Relaxed structures from a DFT study of the aqueous cleavage of the In-O bond of In(OH)F(H2O)-OIn(OH)2(H2O) (a cluster model of In2O3) by H3PO4; 3 further explicit waters

They can include metastable forms and fragments. Learned potentials proposed many of the starting structures.

An intermediate (1 F, 16 H, 2 In, 13 O and 1 P atoms, singlet), relaxed in B3LYP-D4 in a continuum of water:
33
pbc="F F F"
O -3.968 -0.637 0.396
In -2.027 0.015 0.161
O -1.643 0.471 2.34
O -1.866 -0.454 -2.053
O -0.155 0.991 -0.094
In 1.728 0.413 0.819
O 0.647 -0.682 2.284
O -2.944 2.079 -0.202
F 3.588 0.392 1.715
O 1.8 -0.2 -2.672
P 1.6 -1.478 -1.877
O 2.504 -2.659 -2.527
O 0.19 -2.053 -1.919
O 2.103 -1.314 -0.424
O 1.487 2.448 1.884
O 2.589 1.602 -0.943
O -0.963 -1.953 0.534
H -3.963 -1.592 0.559
H -0.735 0.039 2.515
H -1.074 -1.077 -2.142
H -2.637 -0.938 -2.392
H -2.278 0.033 2.929
H -2.378 2.682 -0.713
H -3.799 2.063 -0.664
H 1.187 -0.96 3.038
H 3.444 -2.425 -2.594
H 1.858 2.473 2.782
H 3.558 1.655 -0.906
H 0.55 2.685 1.983
H -0.03 1.266 -1.015
H 2.369 0.992 -1.72
H -0.463 -2.14 -0.307
H -0.279 -1.739 1.225

An intermediate (1 F, 16 H, 2 In, 13 O and 1 P atoms, singlet), relaxed in B3LYP-D4 in a continuum of water:
33
pbc="F F F"
O 1.787 -0.698 -0.222
In 1.312 1.134 0.682
O 0.946 2.813 1.817
O 0.9 2.127 -1.284
O -0.916 0.53 0.602
In -1.707 -0.525 -1.368
O -1.44 1.437 -2.056
O 3.563 1.597 0.687
F -2.713 -1.403 -2.942
O 0.639 -2.882 0.728
P -0.896 -2.643 1.146
O -1.4 -3.924 1.735
O -0.91 -1.432 2.111
O -1.666 -2.252 -0.149
O 0.284 -1.098 -2.245
O -3.723 0.016 -0.405
O 1.334 -0.076 2.635
H 2.744 -0.805 -0.337
H 1.003 3.6 1.254
H -0.036 1.866 -1.644
H 1.534 1.863 -1.97
H -1.526 1.47 -3.021
H 4.047 1.313 -0.108
H 3.765 2.542 0.795
H 1.102 -2.053 0.395
H -1.022 -0.23 1.329
H 0.31 -2.045 -2.455
H -4.352 0.421 -1.025
H 0.974 -0.955 -1.504
H -1.495 1.271 0.845
H -4.182 -0.759 -0.039
H 1.19 0.475 3.421
H 0.549 -0.696 2.59

The products' complex (1 F, 16 H, 2 In, 13 O and 1 P atoms, singlet), relaxed in B3LYP-D4 in a continuum of water:
33
pbc="F F F"
O 2.259 -0.192 0.115
In 1.673 1.606 1.052
O 2.998 2.868 1.986
O 1.113 2.595 -0.747
O -0.504 1.747 1.523
In -1.263 -0.535 -1.565
O -1.056 1.646 -1.572
O -3.467 -0.189 -1.113
F -1.726 -0.605 -3.558
O -1.463 -2.989 1.182
P -0.545 -1.812 1.433
O -0.43 -1.326 2.863
O 0.901 -2.263 0.908
O -0.963 -0.59 0.532
O 0.895 -0.834 -1.975
O -1.729 -2.739 -1.423
O 1.484 0.475 3.026
H 3.223 -0.293 0.077
H 3.222 3.591 1.381
H -0.125 2.039 -1.264
H 1.81 2.492 -1.412
H -1.262 2.043 -2.433
H -4.072 -0.763 -1.613
H -3.676 -0.345 -0.176
H -1.096 -3.306 -1.893
H -0.94 2.419 0.975
H 1.493 -0.536 -1.202
H -1.673 -2.995 -0.445
H 1.198 -0.358 -2.765
H -0.836 0.856 1.179
H 1.502 -1.484 0.677
H 0.753 -0.226 3.004
H 2.3 -0.002 3.243

The reactants' complex (1 F, 16 H, 2 In, 13 O and 1 P atoms, singlet), relaxed in B3LYP-D4 in a continuum of water:
33
pbc="F F F"
O -4.149 -0.077 0.391
In -2.142 -0.413 0.173
O -1.742 -0.935 2.278
O -2.374 -0.202 -2.033
O -0.579 0.993 0.157
In 1.207 1.075 1.376
O 0.66 3.286 1.731
O 1.779 -1.026 0.909
F 3.001 1.487 2.32
O 1.958 0.228 -2.495
P 1.094 -1.004 -2.675
O 1.962 -1.912 -3.715
O -0.26 -0.754 -3.321
O 0.957 -1.833 -1.381
O 2.191 1.782 -0.494
O -1.308 -2.346 -0.385
O 0.193 0.397 3.103
H -4.382 -0.107 1.331
H -0.296 3.453 1.664
H -2.656 0.686 -2.301
H -1.506 -0.407 -2.551
H -2.518 -0.789 2.843
H 1.505 -1.331 -0.025
H 2.734 -1.182 0.98
H 0.922 3.627 2.603
H 1.511 -2.735 -3.962
H 3.143 1.922 -0.367
H -1.15 -2.918 0.384
H 2.094 1.132 -1.284
H -0.415 1.302 -0.748
H -0.385 -2.189 -0.829
H -0.948 -0.356 2.681
H -0.103 1.147 3.641
